First-principles data

Within r²SCAN, GaAl2Bi3 [No. 156] (fixed GaAl2Sb3 cell) is found to have an average nearest-neighbor distance ⟨dNN⟩ of 2.669 Å and a ⟨d⟩ from the Bi site to its 4 NNs of 2.670 Å.